DFT results

K$_6$Ge$_2$O$_7$ (space group P2$_1$/c) / r²SCAN shifted to the HSE06 gap / onset of direct absorption at 1 per μm: 5.37 eV / calculated onset above band gap: 0.47 eV / onset of direct absorption at 10 per μm: 5.91 eV / direct absorption at 589 nm: 0.00 per μm / efficiency of an ideal solar cell 0.5 μm thick by direct absorption: 0.0 %
Zn$_8$Zr$_3$Y (space group P3m1) / DFT-r2SCAN / electrons per atom (filled shells, Y 4d): 2.8 / band centre from the Fermi level (filled shells, Y 4d): -1.78 eV / electrons per atom (filled shells, Zr 4d): 3.5 / band centre from the Fermi level (filled shells, Zr 4d): -1.48 eV / electrons per atom (filled shells, Zn 3d): 9.9 / band centre from the Fermi level (filled shells, Zn 3d): -7.29 eV
Pt$_3$Sr$_2$O$_8$ (space group C2/m) / DFT-r2SCAN / mean Bader basin volume (Sr): 17.9 Å³ / mean Bader basin volume (Pt): 13.4 Å³ / mean Bader basin volume (O): 13.5 Å³
IrRu$_2$V$_5$ (space group I4/mmm) / DFT-r2SCAN / sizes of spin moments (with spin-orbit coupling, V): 0.68 μB / sizes of spin moments (with spin-orbit coupling, Ru): 0.19 μB / net spin moment (with spin-orbit coupling): 1.59 μB per formula unit